First-principles data

crystal  symmetry  system  functional  remark  calculated band gap [eV]  experimental value
rhombohedral ordered Hg0.5Cd0.5Te  R3m  on the lattice of PbCdTe2  LDA  -  0.00  -
monoclinic AlCuRu2  P2/m  -  PBEsol  -  0.00  -
orthorhombic ordered Mg0.25Hg0.25Zn0.5Te  Ama2  -  r²SCAN  -  1.14  -
trigonal HgSe3Te3Zn5  P3m1  +4.5% shear strain between [11-20] and [1-100]  HSE06  -  1.05  -
YP5  P21/m  +2% uniaxial strain along [100]  HSE06  -  0.69  -
BaYSe2H  P4/mmm  on the lattice of BaYSe2F  HSE06  -  2.40  -
chalcopyrite silver gallium selenide  -  +2.25% shear strain between [110] and [001]  Hartree-Fock  -  7.83  unstrained AgGaSe2 (chalcopyrite, I-42d): band gap 1.8 eV (298 K)
monoclinic Cl2OSe  P21/m  at 0.5 GPa  HSEsol  -  3.82  -
ilmenite-type ZnTiO3  R-3  -0.5% uniaxial strain along [0001]  HSE06  -  4.84  unstrained ZnTiO3 (R-3): band gap 3.06 eV
rhombohedral Al3As7Ga2In2  R3m  -  PBEsol  -  0.16  -
Sr3Rh7Cu2  R-3m  -  AM05  -  0.00  -
tetragonal Ir2LaSn2  I4/mmm  on the lattice of LaIr2Ga2  r²SCAN  -  0.00  -
BaRh3Sn2  P6/mmm  -  HSE12+SOC  -  0.00  -
Mn7Ru  Im-3m  -  HSE06  -  0.00  -
tetragonal distrontium iridium tetroxide  I4/mmm  at 15 GPa  LDA  -  0.00  Sr2IrO4 (I41/acd) at ambient pressure: band gap 0.62 eV (approximate value)
CdSnO2  Pmm2  at 4 GPa  SCAN+rVV10  -  0.53  -
TeF6  Im-3m  at 6 GPa  evGW0@r2SCAN  -  11.08  -
orthorhombic AsCMo3  Cmcm  +0.5% biaxial strain in the (001) plane  HSE06  -  0.00  -
monoclinic ordered Na2Al0.5Ga0.5F5  C2/m  +1.8% shear strain between [100] and [010]  vdW-DF3-opt1  -  5.73  -
Hf3Ru4N7  C2/m  -  HSE06  -  0.00  -
tetragonal Br5Cs2OTa  I4mm  -  TASK  -  2.95  -
monoclinic AlGaInTe3  Cm  -  HSE06+D3  -  1.83  -
tetragonal GePd7Si6  P4/mmm  -  PBEsol  -  0.00  -
monoclinic C5H6N4O  P21  -  rVV10  doubtful: the cell isn't fully relaxed  2.03  -